Within optB88-vdW//r2SCAN+rVV10, the reaction ZrCp(NMe2)3 → C11H22N3Zr* + H* (by C-H scission; ZrCp(NMe2)3 = (cyclopentadienyl)tris(dimethylamido)zirconium) at a full inhibitor layer of aniline (bound by aniline → C6H6N* + ½ H2; 2.0 per nm²) on clean W(110) surface (supercell area of 1.48 nm²) (remark: not checked against measurements; its electronic state is in doubt) is found to have an activation barrier relative to the adsorbed state of 0.75 eV.

The etch step *Zr + *OH + HCl(g) → *Zr-Cl + H2O(g) (HCl turning OH into H2O; once the site has reacted with 1 HCl) on adsorbate-free m-ZrO2(-111) (cell area 1.33 nm²) was studied in RPBE//r2SCAN+rVV10 (remark: not checked against measurements), where its Ea from the adsorbed state equals 0.05 eV, its energy of the TS referenced to the separated reactants equals 0.08 eV and its transition-state energy relative to the adsorbed products equals 0.37 eV.

The reaction O-H* + MoO2Br2 → O-MoO2Br* + HBr on H/O/TiN(111) with a full O layer on the next-layer N sites and an H:O ratio of 1:3, H sitting on O (supercell area of 0.93 nm²) was studied in optB88-vdW//r2SCAN+rVV10 (remark: r2SCAN+rVV10 missed its lab check on barriers; crowded by its periodic images; the adsorbed molecule is an ion; the path was followed in a higher electronic state), where its activation barrier relative to the adsorbed state equals 0.90 eV.

Within HSE06-D3(BJ)//r2SCAN+rVV10, the reaction O-H* + RuO4 → O-RuO3(OH)* on (101) face of α-cristobalite (SiO2) bearing 4.9 single silanol groups per square nanometer (supercell area of 1.63 nm²) (remark: r2SCAN+rVV10 missed its lab check on barriers) is found to have an activation barrier relative to the adsorbed state of 1.42 eV and a transition-state energy referenced to the reactants at infinite separation of 0.95 eV.